Computed values

According to PBEsol, a BaRh2B2(1 0 1) slab [#139] (film thickness 3.7 Å) has an E_vac − E_F of 4.18 eV. At the r²SCAN+rVV10 level, Pt substituting for Si (site 3 of 3) in Mg9Si5 [P63/m] (1 in 10) shows a D(E) averaged from about 0.4 eV below to about 0.4 eV above E_F of 0.228 states/eV per atom. At the r2SCAN level, a (110) film of GdHg (about 13 Å thick) shows a D(E) averaged from about 0.2 eV below to about 0.2 eV above E_F of 0.718 states/eV per atom, a spin polarization near E_F of 23.88 % and a largest on-site spin moment of 7.493 μB. At the SCAN level, neutral v_Br in AcBr2I [#63] (calculated in a cell of 24 atoms) shows a computed width of the largest electronic gap close to E_F of 2.578 eV and a computed electronic gap between occupied and empty levels of 0.584 eV.